HSE06 predicts that Cd on C's site in C (Fd-3m) (charge -1, spin 1/2, about C3v symmetry, nucleus: C with 4 C at 1.52 to 1.55 Å, 5.38 Å from the atom with the most spin, mean of 3 alike) has a principal ¹³C hyperfine coupling constant of smallest magnitude of 7.96 MHz, an intermediate-magnitude principal value of the ¹³C hyperfine tensor of 8.11 MHz, a largest-magnitude principal value of the ¹³C hyperfine tensor of 11.8 MHz and a core contribution to A_iso(¹³C) of -1.02 MHz.